Q: What does rev-vdW-DF2 give for the reaction Al(CH3CH(CH2)CH3)3* → Al(CH3CH(CH2)CH3)2* + CH3CH(CH2)CH3* on Al/Sc-terminated Al3Sc(111) precovered with 6.9 Cl per nm² (2.03 nm² cell) (remark: the layer rearranges into a higher form than its reference, and a lower one may exist)?
A: The d(Al–C) at the transition state for the bond being cleaved is 2.31 Å, the magnitude of the TS imaginary frequency with the slab atoms held fixed is 385 cm^-1, the q_Bader(ads) at the TS is 0.19 e and the ZPVE correction to the forward barrier height is 0.01 eV.